Q: What does r²SCAN ΔSCF on r²SCAN+rVV10 geometries give for a C atom (in C4H10AlO; bonded to H, O and 2 C) of reacted AlMe2(OiPr) (split into C4H10AlO (on Hf and O) and CH3 (on Hf)) on clean m-HfO$_2$(001) (surface coverage 0.95 nm⁻²) (remark: its lab check passed, but had no case like this; the surface is metastable, as it has a lower form; other products may be lower)?
A: The core-level C 1s binding energy (from the vacuum level of the adsorbate-free surface, calibrated to one measured line) is 291.95 eV.

Q: What does r²SCAN ΔSCF on r²SCAN+rVV10 geometries give for a C atom (bonded to 2 H and 2 C; one of 3 alike) of intact adsorbed Y(EtCp)3 on low-cristobalite SiO$_2$ (101) facet terminated by single silanols at 4.9/nm² (surface coverage 0.61 nm⁻²) (remark: its lab check passed, but had no case like this)?
A: The core-level C 1s binding energy (from the vacuum level of the adsorbate-free surface, calibrated to one measured line) is 290.03 eV.